When tetragonal CaZn2Si2 (P4/nmm, No. 129) is calculated with DFT-r2SCAN, the reflectance (450 nm) is 57 %, the reflectance (550 nm) is 48 %, the reflectance (633 nm) is 46 % and the reflectance (650 nm) is 45 %. When tetragonal NiPdPtCu (P4mm, No. 99) is calculated with DFT-r2SCAN, the electrons per atom (filled shells, Ni 3d) is 8.7, the band centre from the Fermi level (filled shells, Ni 3d) is -2.23 eV, the electrons per atom (filled shells, Pd 4d) is 9.4, the band centre from the Fermi level (filled shells, Pd 4d) is -2.97 eV, the electrons per atom (filled shells, Pt 5d) is 9.1 and the band centre from the Fermi level (filled shells, Pt 5d) is -3.51 eV. We ran DFT-r2SCAN on Mg2Pd3Au3 (Pmmm) and found that its states at the Fermi level is 0.21 per eV per atom. When monoclinic C8H6N4O2 (P21/c, No. 14) is calculated with r2SCAN+rVV10 shifted to the HSE06 gap, the refractive index at long wavelengths is 1.81, the electronic permittivity is 3.29, the refractive index at 589 nm is 1.86, the birefringence at long wavelengths is 0.337, the birefringence at 589 nm is 0.377 and the Abbe number is 22. We ran r2SCAN+rVV10 shifted to the HSE06 gap on orthorhombic Cs2LiCdBr5 (Cmc21, No. 36) and found that its onset of direct absorption at 1 per μm is 4.42 eV, its theoretical onset above band gap is 0.29 eV, its onset of direct absorption at 10 per μm is 5.20 eV, its direct absorption at 589 nm is 0.00 per μm and its efficiency of an ideal solar cell 0.5 μm thick by direct absorption is 0.0 %. When C15H15BrO3 (P21) is calculated with r2SCAN+rVV10, the electron density of states mass is 11 m_e, the effective density of conduction states at 300 K is 8.6e+20 per cm³, the distance to the next conduction band is 0.00 eV, the hole mass is 30 m_e, the hole density of states mass is 19 m_e and the effective density of valence states at 300 K is 2.2e+21 per cm³. When monoclinic NiGeSe (P21/c, No. 14) is calculated with DFT-r2SCAN, the quadrupole coupling size (Ge) is 50.9 MHz, the highest NQR line (Ge) is 8.35 MHz, the field gradient Vzz (Se) is -5.82 ×10²¹ V/m² and the field gradient's asymmetry (Se) is 0.40. We ran r2SCAN+U+rVV10 on trigonal K6V3Cl14 (P3, No. 143) and found that its mean electron mass is 3.20 electron masses. When tetragonal Rh4Cu3Sb (I4/mmm, No. 139) is calculated with DFT-r2SCAN, the width of hyperbolic range is 0.00 eV and the mean interband ε2 from 800 to 2500 nm is 33. When Ca2MgPt3 (R-3m) is calculated with DFT-r2SCAN, the elastic constant (C11) is 194 GPa, the elastic constant (C12) is 73.0 GPa, the elastic constant (C13) is 66.2 GPa, the elastic constant (C33) is 174 GPa, the elastic constant (C44) is 30.9 GPa and the elastic constant (C14) is 7.0 GPa. We ran r2SCAN+U on orthorhombic KNi(SO4)F (Pna21, No. 33) and found that its electron mass (along a) is 0.97 m_e. When CaPuO2(SeO3)2 (P-1) is calculated with DFT-r2SCAN, the hole mass (at 5° from the normal to the bc plane) is 5.1 m_e, the hole mass (at 5° from c) is 6.3 m_e and the hole mass (at 15° from b) is 14 m_e. When tetragonal Cs2BaTa2O7 (I4/mmm, No. 139) is calculated with DFT-r2SCAN, the r2SCAN gap without the coupling is 2.58 eV. When tetragonal Ta2Pt3Zn (P4/mmm, No. 123) is calculated with DFT-r2SCAN, the elastic constant (C11) is 424 GPa, the elastic constant (C12) is 117 GPa, the elastic constant (C13) is 175 GPa, the elastic constant (C33) is 340 GPa, the elastic constant (C44) is 131 GPa and the elastic constant (C66) is 62.8 GPa. When tetragonal ScZr2Zn3 (P4/mmm, No. 123) is calculated with DFT-r2SCAN, the energy of formation is -0.34 eV per atom. When KAgTeF6 (P3) is calculated with DFT-r2SCAN, the field gradient Vzz (K) is -0.63 ×10²¹ V/m², the field gradient's asymmetry (K) is 0.00, the quadrupole coupling size (K) is 0.923 MHz, the highest NQR line (K) is 0.461 MHz, the field gradient Vzz (Ag) is 11.7 ×10²¹ V/m² and the field gradient's asymmetry (Ag) is 0.00. We ran DFT-r2SCAN on LiCaPuF8 (C2) and found that its hole mass (at 7° from the normal to the ab plane) is 16 m_e, its hole mass (along b) is 24 m_e and its hole mass (at 7° from a) is 34 m_e. We ran DFT-r2SCAN on tetragonal MgZr4Cu (P4/mmm, No. 123) and found that its absorption of a small sphere in water (400 to 700 nm) is 13 μm²/μm³ and its absorption of a small sphere in water (700 to 1350 nm) is 4.1 μm²/μm³. We ran DFT-r2SCAN on Na2CdGeF8 (Cmmm) and found that its electron mass (along a) is 0.57 m_e, its electron mass (along c) is 0.60 m_e and its electron mass (along b) is 0.72 m_e. We ran DFT-r2SCAN on tetragonal CaMg2Pd2 (I4/mmm, No. 139) and found that its theoretical band gap is 0.00 eV. We ran DFT-r2SCAN on tetragonal CsSbClF3 (I-42m, No. 121) and found that its mean Bader basin volume (Cs) is 36.9 Å³, its mean Bader basin volume (Sb) is 20.0 Å³, its mean Bader basin volume (Cl) is 33.2 Å³ and its mean Bader basin volume (F) is 16.9 Å³. When cubic TiTaNbPd (F-43m, No. 216) is calculated with DFT-r2SCAN, the electrons per atom (filled shells, Ti 3d) is 2.8, the band centre from the Fermi level (filled shells, Ti 3d) is -1.65 eV, the electrons per atom (filled shells, Ta 5d) is 3.9, the band centre from the Fermi level (filled shells, Ta 5d) is -2.22 eV, the electrons per atom (filled shells, Nb 4d) is 4.7 and the band centre from the Fermi level (filled shells, Nb 4d) is -1.59 eV. We ran DFT-r2SCAN on monoclinic InTa(PO4)2(SO4) (Cc, No. 9) and found that its quadrupole coupling size (Ta) is 1434 MHz, its highest NQR line (Ta) is 299 MHz, its field gradient Vzz (S) is -3.15 ×10²¹ V/m², its field gradient's asymmetry (S) is 0.40, its quadrupole coupling size (S) is 5.29 MHz and its highest NQR line (S) is 2.71 MHz. We ran DFT-r2SCAN on monoclinic LaAg2F6 (C2/m, No. 12) and found that its site moments (Ag) is 0.31 μB. We ran DFT-r2SCAN on tetragonal Sc2RuCu2 (I4/mmm, No. 139) and found that its states at the Fermi level per eV per atom of its element (Sc 3d) is 0.50, its states at the Fermi level per eV per atom of its element (Ru 4d) is 0.22 and its states at the Fermi level per eV per atom of its element (Cu 3d) is 0.051. When La2MgZn2 (P4/mbm) is calculated with DFT-r2SCAN, the volume is 27.0 Å³ per atom. When hexagonal Y3CuGa2Al3 (P-62m, No. 189) is calculated with DFT-r2SCAN, the states at the Fermi level per eV per atom of its element (Y 4d) is 0.64, the states at the Fermi level per eV per atom of its element (Cu 3d) is 0.18, the states at the Fermi level per eV per atom of its element (Ga 4s) is 0.064, the states at the Fermi level per eV per atom of its element (Ga 4p) is 0.31 and the states at the Fermi level per eV per atom of its element (Al 3p) is 0.29. We ran DFT-r2SCAN on the 193Ir Mössbauer spectrum of BaIrIn3 (Pnma) and found that its isomer shift against Ir metal (Ir) is -0.39 mm/s. When orthorhombic Ho2CuB8O16 (Pbam, No. 55) is calculated with DFT-HSE06 (remark: 4f moments left out), the sizes of the largest moments within atomic spheres (Cu) is 0.78 μB. We ran DFT-r2SCAN on Hf3Zr3GeSb2 (P-62m) and found that its resistivity times mean free path along worst axis is 49.9 ×10⁻¹⁶ Ω m². We ran DFT-r2SCAN on monoclinic ordered K1.5Na0.5F3 (C2/c, No. 15) and found that its energy of formation is -2.35 eV per atom. We ran DFT-r2SCAN on monoclinic HfTi4Os (C2/m, No. 12) and found that its interband ε2 (0.5 eV) is 70, its interband ε2 (0.75 eV) is 48, its interband ε2 (1 eV) is 33, its interband ε2 (1.25 eV) is 27, its interband ε2 (1.5 eV) is 25 and its interband ε2 (2 eV) is 24.